First-principles data

amorphous Zr65Ti35 oxide; r²SCAN+rVV10 (remark: a learned potential made the glass; this method failed its lab check; its conductivities tend to be low); κAF at 300 K: 1.07 W m-1 K-1; coefficient of thermal diffusivity at 300 K: 0.417 mm²/s